Simulation summary

| crystal | space group | case | theory | remark | result |
|---|---|---|---|---|---|
| Ag₂MgSiS₄ | I4̄2m | - | DFT (r2SCAN) | - | shear modulus 18 GPa; Young's modulus 49 GPa |
| Cu₂ZnSiSe₂S₂ | Pc | - | hybrid DFT (HSE06) | - | volume 19.9 Å³/atom |
| ordered Mg₀.₅Cd₀.₅Te₀.₇₅Se₀.₂₅ | Cm | - | r²SCAN+rVV10 | - | volume 32.2 Å³/atom |
| yttrium aluminum nitride (YAl₃N₄) | Cm | - | r²SCAN+rVV10 | - | bulk modulus 170 GPa |
| orthorhombic LaScO₃ | - | start: HSE06 | G0W0@HSE06 (with r²SCAN's spin-orbit coupling added) | - | excess of the least direct gap over the band gap by G0W0 from HSE06 with spin-orbit coupling 0.00 eV |
| Ba₂Ge₂Te₅ | Pna2₁ | - | the study of doping limits (r²SCAN+rVV10, against HSE06's band edges) | - | n-type doping limit below the conduction-band bottom -0.13 eV |
| La-Ni-In compound La₂Ni₂In | P4/mbm | (201) surface plane | DFT (r2SCAN) | - | adsorption energy of H by r2SCAN -0.68 eV; adsorption energy of S by r2SCAN -2.66 eV; adsorption energy of H less that of S by r2SCAN 1.98 eV |
| ordered Sr₀.₅Ca₁.₅LaSbO₆ | P1 | - | hybrid DFT (HSE06) | - | calculated least direct gap 6.00 eV; calculated band gap with spin-orbit coupling 5.76 eV; density 5.52 g/cm³; energy above competing phases -14 meV/atom |
| Mg-Zn-Sn compound MgZnSn | F4̄3m | - | DFT (r2SCAN) | - | shear modulus 30 GPa; Young's modulus 78 GPa |
| thallium magnesium chloride (Tl₂Mg₃Cl₈) | C2/m | - | r²SCAN+rVV10 | - | magnetic moment 0.00 μB/atom |
| Mg2CdZnO4 | Pmn21 | - | a fit to the RPA's screening (on r²SCAN's bands) | - | inverse range of the screening 1.34 Å⁻¹ |
| 4H-SiC | P6₃mc | point defect Tc_Si | r²SCAN, against HSE06's band edges | - | defect's donor level, below the conduction-band bottom 1.31 eV; defect's acceptor level, above the valence-band top 2.52 eV; defect's deepest level, from the nearer band edge 1.31 eV |
| iron gallium germanide (Fe₄₇GaGe₁₆) | I4/mmm | - | DFT (r2SCAN) | - | shear modulus 72 GPa; Young's modulus 188 GPa |
| erbium silver germanide (ErAgGe) | P6̄2m | - | DFT (r2SCAN) | - | density 9.60 g/cm³; energy above competing phases -71 meV/atom; states at Fermi level 0.10 per eV per atom |
| Hf-Pd-Au compound Hf₂Pd₂Au | Cmcm | (010) surface plane | DFT (r2SCAN) | - | work function 4.31 eV |
| YSc2S4 | Cmcm | - | DFT (r2SCAN) | - | bulk modulus 89 GPa |
| ordered BeTe₀.₅Se₀.₅ | I4̄2d | - | r²SCAN+rVV10 | - | static permittivity that screens a point charge 8.0 |
| dmitryivanovite (CaAl₂O₄) | - | point defect Mg_Al | the study of a defect (r²SCAN, along one configuration coordinate) | - | width of the defect's emission band at half its height, at 300 K 0.77 eV; defect's Huang-Rhys factor 21.8 |
| silver cadmium aluminum telluride (AgCdAlTe₃) | I4̄2d | (001) surface plane | DFT (r2SCAN) | - | surface energy 0.34 J/m2 |
| Cs₂GeSe₃(110) slab | C2/m | - | r²SCAN+rVV10 | perhaps lowered by a distortion | surface energy 0.23 J/m2 |
| Y-Ir-Cu compound YIrCu | Pnma | (001) surface plane | r²SCAN+rVV10 | - | work function 3.30 eV |
| YNiAl4 | Cmcm | (010) surface, slab: large | the study of adsorption in BEEF-vdW (on RPBE's structures) | - | spread of the adsorption energy of Cl over BEEF-vdW's ensemble 0.30 eV |
| scandium hafnium selenide (Sc₂HfSe₄) | Cmmm | (110) surface plane | DFT (r2SCAN) | - | work function 2.20 eV |
| SrTe2 | I4/mcm | - | r²SCAN+rVV10 | - | elongation of the equilibrium shape 1; flatness of the equilibrium shape 1.127; share of the equilibrium shape on its main form of face 44 %; mean surface energy of the equilibrium shape 0.56 J/m²; formation energy of a 5 nm particle -1.195 eV per atom; sphericity of the equilibrium shape 0.95 |